DFT results

compound; symmetry; case; functional; remark; result
LaScTiIr2; I-4m2; Lu substituting for Sc, 1 in 5; HSE06; -; density of states within about 0.4 eV of the Fermi level 0.723 states/eV per atom
AuPt3Hf4; Pm; Ni at the Au position, sublattice concentration 1/4; r²SCAN+rVV10; -; density of states within about 0.4 eV of the Fermi level 0.596 states/eV per atom
Sn3AgRh4Sr2; P-4m2; neutral Rh monovacancy (site 1 of 3), cell size N_atoms = 30; r²SCAN+SOC; -; density of states within about 0.4 eV of the Fermi level 0.500 states/eV per atom
Zr8ZnN4; P-1; neutral Zr vacancy (site 1 of 2), 26-atom cell; PBEsol; doubtful: it relaxed to a cell whose proportions differ from the given one's by over 8%; density of states within about 0.4 eV of the Fermi level 0.639 states/eV per atom
Au3Mg2Ca3; P6_3/mcm; neutral antisite Mg on the Ca sublattice, cell size N_atoms = 32; HSE06; -; density of states within about 0.4 eV of the Fermi level 0.446 states/eV per atom
CrNb5; Cmmm; -; HSE06; -; density of states within about 0.4 eV of the Fermi level 0.955 states/eV per atom
Sr2Pd2Au2As2BiSb; Imma; -; r²SCAN; -; "density of states within about 0.4 eV of the Fermi level 0.406 states/eV per atom; energy of mixing from SrPdAuAsSb and SrPdAuAsBi in the P4/nmm structure -4.193 meV/atom"
SnPtS2Te2; Pm; Se substituting for Te (next to 1 Pt and 2 Sn), 25% Se; rVV10; doubtful: it relaxed to a cell whose proportions differ from the given one's by over 8%; density of states within about 0.4 eV of the Fermi level 0.217 states/eV per atom
Al2CuPd; P4/mmm; Pt at the Cu position, sublattice concentration 1/8; GAM; -; density of states within about 0.4 eV of the Fermi level 0.217 states/eV per atom
NbHfCN; P3m1; -; WC; -; density of states within about 0.4 eV of the Fermi level 0.339 states/eV per atom
Mo2Ti3Ta; P4/mmm; -; r²SCAN; -; density of states within about 0.4 eV of the Fermi level 1.384 states/eV per atom
Co3Si; P6_3/mmc; -; rev-vdW-DF2; -; density of states within about 0.4 eV of the Fermi level 1.320 states/eV per atom
Sn2Ni3; C2/m; Al at the Sn position (6-fold site), sublattice concentration 1/12; AM05; -; density of states within about 0.4 eV of the Fermi level 0.550 states/eV per atom
Al4PtNi7; Pm; -; r²SCAN; -; "density of states within about 0.4 eV of the Fermi level 0.577 states/eV per atom; shear modulus (Hill average) 68.40 GPa; Young's modulus (Hill average) 183.8 GPa; energy of mixing from Pt2Al and Ni2Al in the Pnma structure -3.394 meV/atom; Poisson's ratio (Hill average) 0.343; longitudinal speed of sound in a polycrystal 5.826 km/s"
Ga2V6C; I4/mmm; neutral Ga monovacancy, cell size N_atoms = 36; PBEsol; doubtful: the average over energy may be far from the value at the Fermi level itself, and can even change the other way; density of states within about 0.4 eV of the Fermi level 0.802 states/eV per atom
Y4Au3Zn; Pmm2; neutral Zn interstitial, 32-atom cell; SOGGA; -; density of states within about 0.4 eV of the Fermi level 0.806 states/eV per atom
D024 Pt3Ti; -; Na at the Ti position (site 2 of 2), sublattice concentration 1/8; HSE06; -; density of states within about 0.4 eV of the Fermi level 0.373 states/eV per atom
W3Ta3C2N4; P3m1; P at the N position (site 3 of 4), sublattice concentration 1/16; r²SCAN; -; density of states within about 0.4 eV of the Fermi level 0.164 states/eV per atom
Pd9Sn2Bi; P4/mmm; Al substituting for Sn, 1 in 4; r²SCAN+SOC; doubtful: the average over energy may be far from the value at the Fermi level itself, and can even change the other way; density of states within about 0.4 eV of the Fermi level 0.293 states/eV per atom
Ni2SeS3; P-3m1; -; r²SCAN+D3(BJ); -; density of states within about 0.4 eV of the Fermi level 0.395 states/eV per atom
SnIr; P-3m1; Ru at the Ir position, sublattice concentration 1/18; GAM; -; density of states within about 0.4 eV of the Fermi level 0.441 states/eV per atom
Pd9V2Y; P4/mmm; -; PBEsol; -; "density of states within about 0.4 eV of the Fermi level 0.765 states/eV per atom; spin polarisation near the Fermi level 64.49 %; largest spin moment on one atom 0.991 μB"
Ni4PdTi; F-43m; -; HSE12; -; density of states within about 0.4 eV of the Fermi level 0.437 states/eV per atom
Pt5SSe8Te; P3m1; neutral Pt monovacancy (site 5 of 5), cell size N_atoms = 45; r²SCAN+D3(BJ); -; density of states within about 0.4 eV of the Fermi level 0.264 states/eV per atom
Hf2Ga2Al; P4/mbm; -; TM; -; density of states within about 0.4 eV of the Fermi level 0.444 states/eV per atom
TmNaS2; R-3m; -; LDA+U; -; "density of states within about 0.4 eV of the Fermi level 0.894 states/eV per atom; spin polarisation near the Fermi level -55.81 %; largest spin moment on one atom 1.567 μB"
Ti2NiAl; P4/mmm; neutral Ni vacancy, 32-atom cell; HSEsol; -; density of states within about 0.4 eV of the Fermi level 0.761 states/eV per atom
Ti4NiAl7; Immm; -; vdW-DF3-opt2; -; density of states within about 0.4 eV of the Fermi level 0.567 states/eV per atom
HfVCo2Si2; Pmn21; -; LDA; -; density of states within about 0.4 eV of the Fermi level 0.801 states/eV per atom
W2NbS5Te; -; two-dimensional crystal; GFN1-xTB (tight binding); -; density of states within about 0.4 eV of the Fermi level 0.507 states/eV per atom
CuCa2O3; Immm; La at the Ca position, sublattice concentration 1/10; vdW-DF-C09; -; density of states within about 0.4 eV of the Fermi level 0.172 states/eV per atom
Nb2SrKO6; Cmmm; N at the O position (site 1 of 2), sublattice concentration 1/18; PBEsol; -; density of states within about 0.4 eV of the Fermi level 0.154 states/eV per atom